Calculated properties

At the r2SCAN meta-GGA level, Ti3Ga5 (Cmcm) shows a calculated energy band gap of 0.0 eV.
According to r2SCAN meta-GGA, ErHO₁₂P₄ (P2₁/c) has a m*_DOS (electrons) of 0.54 m0, a N_C (300 K) of 1e+19 cm⁻³, an energy distance from the lowest conduction band to the next of 0.83 eV, a hole effective mass of 48 m0, a density of states effective mass of holes of 20 m0 and a valence-band effective DOS at 300 K of 2.3e+21 cm⁻³.
According to r2SCAN shifted to the HSE06 gap, CdCs₂O₄Sn (I4̄) has a lowest photon energy with direct absorption coefficient α_dir ≥ 1 μm⁻¹ of 3.43 eV, a calculated E_onset − E_g of 0.04 eV, a lowest photon energy with direct absorption coefficient α_dir ≥ 10 μm⁻¹ of 4.10 eV, an absorption coefficient at 589 nm from direct transitions of 0.00 per μm and a photovoltaic efficiency limit of a 0.5 μm film from direct optical transitions of 1.5 %.
At the r2SCAN meta-GGA level, scheelite-type barium tungsten oxide (I4₁/a) shows an ab-plane hole mass of 3.6 m0 and a hole effective mass along the c axis of 9.3 m0.